First-principles data

orthorhombic HfZrMo₂N₄ (Pmm2, orthorhombic), Pmm2-ordered, unlike-pair fraction 62% by PET-OMat-S (machine-learned potential) => E_rel (reference: Pmm2 ordering, 46% unlike pairs) -115.6 meV atom⁻¹